First-principles data

W(110) (clean surface), ordered monolayer of the carboxylic acid C12H24O3 (R-COOH → RCOO* + ½ H2, R = 11-hydroxyundecyl) by r2SCAN+rVV10 on rev-vdW-DF2 geometries (remark: not checked against measurements; a small difference, which magnifies errors) => reaction energy per added molecule (on going from 4.04 to 4.72 per nm², negative if favourable) -3.4 eV
bare (110) face of molybdenum, inhibitor layer of FC6H4NH2 (bound by FC6H4NH2 → C6H5NF* + ½ H2), 1.54 nm² supercell by rev-vdW-DF2//r2SCAN+rVV10 (remark: r2SCAN+rVV10 missed its lab check on layers' densities and losses) => reaction energy per added molecule (from 0 to 0.7 per nm²) -2.87 eV, reaction energy per added molecule (from 0.7 to 1.3 per nm²) -2.69 eV, reaction energy per added molecule (from 1.3 to 2 per nm²) -2.69 eV